crystal & symmetry & case & functional & remark & result \\
\hline
β-Ga2O3 & C2/m & Mg on Ga's site next to S on O's site, charge 0, spin 1/2, on the O site with 3 Ga at a mean 1.91 Å and the Ga site with 6 O at a mean 2.00 Å, about C1 symmetry, nucleus: Ga with 3 O at 1.81 to 1.83 Å and 1 S at 2.21 Å, 2.21 Å from the atom with the most spin & HSE & this charge is never the stable one & C_Q(⁶⁹Ga) 24.3 MHz; η 0.53; atomic spin population (Voronoi partitioning) 0.002 electrons; s contribution to the site's PAW-sphere spin magnetisation -0.003 electrons; spin-up minus spin-down p occupation in the atom's PAW sphere -0.005 electrons; d-projected spin magnetization within the atom's PAW sphere 0.003 electrons \\
alpha-gallium(III) nitride & - & interstitial gold atom (Au_i), charge 0, spin 1/2, about C1 symmetry, nucleus: Ga with 4 N at 1.93 to 1.95 Å, 4.92 Å from the atom with the most spin & DD-PBE0 on HSE06 geometries & - & C_Q(⁶⁹Ga) 2.72 MHz; atomic spin population (Voronoi partitioning) 0.011 electrons \\